Simulation summary

compound & space group & system & theory & remark & result \\
\hline
baddeleyite-type HfO$_2$ & - & (H$_\text{i}$ + H$_\text{i}$) complex, charge +1, spin 1/2, about C1 symmetry, nucleus: Hf with 7 O at 2.05 to 2.24 Å, 3.33 Å from the atom with the most spin & DFT-HSE06 & hardly checked against measurements for such a metal; this charge is never the stable one; the orbital term is left out, and may be large; the isotropic part lacks core polarization & ¹⁷⁷Hf isotropic hyperfine parameter a$_{iso}$ 16.6 MHz; dipolar ¹⁷⁷Hf hyperfine coupling constant T (A∥ = a$_{iso}$ + 2T) -0.84 MHz \\
amorphous InGaZnO$_4$ with a low mass density of 5.53 g cm⁻³ & - & O atom (bonded to 2 In and 1 Zn at 1.96 to 2.06 Å), pristine structure from quench run 6 & HSE06 on r2SCAN geometries & such values missed their lab check; a learned potential made the glass & C_Q(¹⁷O) 5.63 MHz \\
amorphous InZnO_x (In/Zn = 1/1) & - & O atom (neighbours In at 2.10 Å (which has 5 O), Zn at 2.11 Å (4 O), In at 2.17 Å (6 O), In at 2.25 Å (5 O); 2.44 Å from the defect) at an O vacancy holding two H (charge +1; as two H on metals; the missing O was bonded to 2 In and 1 Zn; nearest metals Zn at 1.8 Å, In at 2.1 Å, In at 2.2 Å, In at 3.2 Å and In at 3.4 Å) & HSE06 on r2SCAN geometries & a learned potential made the glass; the structure isn't a minimum in HSE06; this form is never the stable one in HSE06 & ¹⁷O Fermi contact term -17.4 MHz; principal ¹⁷O hyperfine coupling constant of smallest magnitude -1.3 MHz; principal ¹⁷O hyperfine coupling constant of intermediate magnitude -1.5 MHz; ¹⁷O hyperfine tensor eigenvalue of greatest magnitude -49.3 MHz \\
bare Mo(110) & - & surface Mo atom (bonded to 10 Mo, and to Hf of the adsorbate; 0.1 Å below the adsorbate-free surface's top heavy atom) beside intact adsorbed Hf(OMe)4, coverage 0.89 per nm² & r2SCAN+rVV10 & - & min. Mo-Mo bond distance 2.60 Å; maximum Mo–Mo bond length 3.29 Å; length of the Mo-Hf bond to the adsorbed species 2.78 Å \\
beta-Si$_3$N$_4$ & - & (V$_\text{N}$ + H$_\text{i}$) complex, charge -2, Cs symmetry, atom: the defect's H, with 1 Si as neighbours & DFT-r2SCAN & - & Einstein frequency along the stiffest axis (all other atoms fixed) 1860 1/cm; second-highest vibrational wavenumber from the single-atom partial Hessian (all other atoms frozen) 1035 1/cm; single-atom vibrational frequency in the softest direction with all other atoms frozen 879 1/cm \\
single pseudomorphic atomic layer of Rh on Ru(0001) & - & - & RPBE & the added element's arrangement is assumed & E$_{vac}$ − E$_F$ 4.85 eV \\
thiophene adsorbed on dried amorphous SiO2, with strained, exposed Si and 1.4 free OH per nm² & - & coverage 0.69 per nm², intact & r2SCAN+rVV10 & this method missed its lab check; one small patch, and a learned potential made the glass; the surface is metastable, as it has a lower form & energy of adsorption, negative when adsorption is favorable -0.63 eV \\
GaN(0001) with three Cl for every four top Ga atoms and adsorbed AlCl3 & - & coverage 0.95 × 10¹⁴ cm⁻², molecular state & r2SCAN+rVV10 & the slab has an unscreened polarization field & adsorbate net charge from Bader analysis 0.01 e; change in vacuum level on adsorption 0.87 eV \\
bare Cu(111) & - & (cyclopentadienyl)tris(dimethylamido)hafnium adsorbed on a full inhibitor layer of CF3COOH (bound by CF3COOH → C2O2F3* + ½ H2; 6.1 per nm²), 1.48 nm² cell & transition-state theory on rev-vdW-DF2//r2SCAN+rVV10 & not checked against measurements; the adsorbed precursor is ionized, so this holds only at about one per cell; with estimated vibrations & Arrhenius parameter E$_a$ of molecular desorption at 250 °C 0.88 eV; log10 k$_{des}$ (k$_{des}$ in s⁻¹) for desorption of the intact molecule at 150 °C 8.6; log10 k$_{des}$ (k$_{des}$ in s⁻¹) for desorption of the intact molecule at 250 °C 10.7; log10 k$_{des}$ (k$_{des}$ in s⁻¹) for desorption of the intact molecule at 350 °C 12.0 \\
single Cu adatom on Ta(110) with Pb in a quarter of its top layer & - & - & RPBE & the same calculation in r2SCAN+rVV10 missed its lab check on metal adatoms; the added element's arrangement is assumed & adsorption energy relative to the free atom (negative = bound) -2.858 eV \\
otherwise H-covered Si(001)-2×1 & - & reaction PH2C(CH3)3(g) → PHC(CH3)3* + H* (dissociative adsorption) at neighbouring atoms of two dimers in one row (bare Si and bare Si), 2.36 nm² cell & RPBE//r2SCAN+rVV10 & r2SCAN+rVV10 missed its lab check on barriers & E$_a$ (relative to the adsorbed state) 0.07 eV; ΔE$_{TS}$ with reactants at infinite separation as reference -0.66 eV; activation energy of the reverse reaction 1.14 eV \\
intermediate species in the vapor-phase ligand exchange of TiI4 with TiCl4 producing TiClI3 and TiCl3I & - & on the singlet surface, new bonds made with the old ones still present & PBE0-D3(BJ)//ωB97X-D3(BJ) & not checked against measurements & enthalpy at 298 K with respect to the infinitely separated reactants 13.8 kJ/mol \\
free-standing monolayer 1H-MoS$_2$ with three empty S columns encircling one ring and one adsorbed Pd atom & - & - & RPBE on r2SCAN+rVV10 geometries & the same calculation in r2SCAN+rVV10 missed its lab check & binding strength at the deepest site, measured from the isolated atom (positive if bound) 3.65 eV; transition-state energy relative to the isolated atom, for passage through the sheet -1.64 eV; energy relative to an adatom on the pristine sheet at its deepest site -2.12 eV; ΔE$_{TS}$ for passing through the sheet (ref. adatom on pristine sheet) -0.11 eV \\
ZnO:Br (P63mc, [Br] = 2.6×10²¹ cm⁻³, 6.25% of O sites) & - & periodic dopants in the neutral charge state, lattice vectors of the r2SCAN-relaxed undoped host, spin-orbit effects omitted & TASK on r2SCAN geometries & not checked against measurements & Fermi level position above the CBM (pristine host, same electron density, compensating jellium) 1.741 eV \\
α-Al2O3 & R-3c & C on Al's site next to Ca on Al's site, charge 0, C1 symmetry, local vibrational mode: the highest of 3, mainly a stretch of O-C & DFT-r2SCAN & its lab check passed, but had no case like this & ¹²C→¹³C isotope shift of the harmonic frequency for the defect's C atom -43.8 1/cm; harmonic isotopic shift on replacing ¹⁶O with ¹⁸O at a site 1.25 Å from the defect's C -21.5 1/cm \\
surface reaction MoO(OH)Cl$_2$(ads) → Mo(OH)Cl$_2$(ads) + O(ads) on the Mo/N-terminated (001) plane of β-Mo$_2$N & - & - & r2SCAN+rVV10//rev-vdW-DF2 & this method puts whole depositions too far uphill & reaction energy at infinite separation of the adsorbed species 1.09 eV \\
BiF⁺ formation from gas-phase BiF$_2$ (e⁻ + BiF$_2$ → BiF⁺ + F + 2e⁻) & - & - & r2SCAN-D4//ωB97X-D3(BJ) & not checked against measurements & thermochemical threshold at 0 K 12.33 eV \\
tetragonal BaTiO3 & P4mm & Si on Ba's site & DD-RSH-CAM & the perfect host is probably unstable at 0 K & r$_{min}$(Si–O), charge state q = +2 1.67 Å; off-centre displacement of the Si atom at charge +2 1.54 Å; r$_{min}$(Si–O), charge state q = +1 1.77 Å; off-centre displacement of the Si atom at charge +1 1.27 Å; r$_{min}$(Si–O), charge state q = 0 1.78 Å; off-centre displacement of the Si atom at charge 0 1.02 Å \\
a-InGaZnO (In:Ga:Zn = 2:1:1) & - & Zn atom (bonded to 5 O; 3.15 Å from the defect) at an O vacancy (charge +2; the missing O was bonded to 3 In and 1 Zn; nearest metals In at 2.1 Å, In at 2.4 Å, Zn at 2.5 Å, In at 2.8 Å and Zn at 3.1 Å) & HSE06 on r2SCAN geometries & such values missed their lab check; a learned potential made the glass; includes a lasting rearrangement of the glass; the sign means little, as η is near 1 & ⁶⁷Zn quadrupole coupling constant (C_Q) -23.8 MHz \\
OsOCl⁻ + Cl dissociation channel of electron attachment to an isolated OsOCl$_2$ molecule & - & - & B2GP-PLYP-D3(BJ)//ωB97X-D3(BJ) & not checked against measurements & thermochemical threshold at 0 K 1.60 eV \\
an O vacancy in amorphous In-Ga oxide (In:Ga = 1:5) & - & 180-atom sample no. 8 & HISS & a learned potential made the glass; not checked against measurements & CTL (+2/0) depth from the CBM, most stable site at each charge 0.15 eV \\
cubic Y$_2$O$_3$ & - & (O$_\text{i}$ + O$_\text{i}$) complex, lowest-energy configuration for each charge state & DFT-HSE06 & not checked against measurements & ΔV$_{rel}$ (q = +1, E$_F$ = E$_V$) 17.5 Å^3; relaxation volume in charge state +1 with the Fermi level at the conduction band minimum 22.1 Å^3 \\
Al2Y & Fd-3m & jump of one host Al atom into a neighboring Al vacancy, 2.78 Å jump with fractional vector 0, -0.25, 0.25 & LAK + a wind-force scattering model & the same calculation in r2SCAN missed its lab check; its sign is often wrong in transition metals & electron-wind parameter K = ρZ_wind for I ∥ jump vector, counted negative when the wind drives the atom along the electron flow -261 micro-ohm cm \\
clean (001) surface of silicon with 2×1 periodicity & - & reaction SiHCl3(g) → SiCl3* + H* (dissociative adsorption) at neighbouring atoms of two dimers in one row (bare Ge and bare Ge), periodic surface cell, 2.36 nm² & transition-state theory on HSE06-D3(BJ)//r2SCAN+rVV10 & r2SCAN+rVV10 missed its lab check on barriers; a state with two lone dangling bonds may have a lower, spin-polarized form & log10(k/s⁻¹) from the adsorbed state at 800 °C 9.4; log10(k/s⁻¹) from the adsorbed state at 1000 °C 9.8 \\